{"formula": "otherwise H-passivated Si(001)-2×1 surface", "case": "reaction SiH3* → SiH* + H2(g) (elimination from an adsorbed fragment; the group's H leaves with one of its own H atoms) at the two atoms of one dimer (Ge-SiH3 and Ge-H), A = 2.36 nm² per surface cell", "xc": "transition-state theory on RPBE//r2SCAN+rVV10", "remark": "not checked against measurements", "common logarithm of the reaction rate constant over the barrier (s⁻¹) at T = 400 °C": -2.0, "common logarithm of the reaction rate constant over the barrier (s⁻¹) at T = 600 °C": 1.5, "common logarithm of the reaction rate constant over the barrier (s⁻¹) at T = 800 °C": 3.8, "common logarithm of the reaction rate constant over the barrier (s⁻¹) at T = 1000 °C": 5.3}
{"formula": "otherwise H-covered Si(001)-2×1, strained by +3.0% in its plane", "case": "reaction Cl* + H* → HCl(g) (recombinative desorption) at neighbouring atoms of two dimers in one row (Si-Cl and Si-H), 2.51 nm² cell", "xc": "transition-state theory on RPBE//r2SCAN+rVV10", "remark": "r2SCAN+rVV10 missed its lab check on barriers; the products lie above the transition state", "common logarithm of the reaction rate constant over the barrier (s⁻¹) at T = 400 °C": -5.9, "common logarithm of the reaction rate constant over the barrier (s⁻¹) at T = 600 °C": -1.4, "common logarithm of the reaction rate constant over the barrier (s⁻¹) at T = 800 °C": 1.5, "common logarithm of the reaction rate constant over the barrier (s⁻¹) at T = 1000 °C": 3.5}
{"formula": "amorphous SiO2 with 4.1 OH groups per square nanometer", "case": "reaction O-H* + (O)2AlMe* → (O)3Al* + CH4 (later ligand exchange; following O-H* + AlMe3 → O-AlMe2* + CH4 and then O-H* + O-AlMe2* → (O)2AlMe* + CH4; the grafted Al is bonded to two O and one OH of the surface), A = 1.45 nm² per surface cell", "xc": "transition-state theory on rev-vdW-DF2//r2SCAN+rVV10", "remark": "r2SCAN+rVV10 missed its lab check on barriers; one patch of a glass that a learned potential made", "common logarithm of the reaction rate constant over the barrier (s⁻¹) at T = 100 °C": 0.5, "common logarithm of the reaction rate constant over the barrier (s⁻¹) at T = 200 °C": 3.0, "common logarithm of the reaction rate constant over the barrier (s⁻¹) at T = 300 °C": 4.6, "common logarithm of the reaction rate constant over the barrier (s⁻¹) at T = 400 °C": 5.8}